DFT results

Q: What does r²SCAN give for the 96 O atoms in amorphous 1:3:2 indium-gallium-zinc oxide (defect-free, quenched sample 6) (remark: not checked against measurements; a learned potential made the glass)?
A: The atom-to-atom spread (1σ) of the initial-state O 1s shift is 0.35 eV, the initial-state min(E<sub>B</sub>) − ⟨E<sub>B</sub>⟩ for O 1s is -1.08 eV and the highest initial-state O 1s binding energy minus the mean for the same atoms is 0.85 eV.

Task: estimate the r²SCAN result for the 108 O atoms in amorphous indium gallium oxide with an atomic In:Ga ratio of 3:1 (defect-free, quenched sample 8) (remark: not checked against measurements; a learned potential made the glass).
Answer: atom-to-atom spread (1σ) of the initial-state O 1s shift 0.32 eV, initial-state min(E<sub>B</sub>) − ⟨E<sub>B</sub>⟩ for O 1s -0.88 eV and highest initial-state O 1s binding energy minus the mean for the same atoms 0.66 eV